{"formula": "GaF3(01-12) at its fivefold site", "case": "ligand transfer F* + BBr3 → Br* + BFBr2, which hands Br to a top Ga atom (originally bonded to 5 F), 2.01 nm² cell", "xc": "r2SCAN+rVV10", "remark": "the saddle may be that of another motion", "Br-Ga distance at the transition state (a bond that the reaction forms) [Å]": 2.33, "B-F distance at the transition state (a bond that the reaction forms) [Å]": 1.37, "B-Br distance at the transition state (a bond that the reaction breaks) [Å]": 3.11, "F-Ga distance at the transition state (a bond that the reaction breaks) [Å]": 2.08, "lower bound on the transition state's imaginary frequency [cm-1]": 18}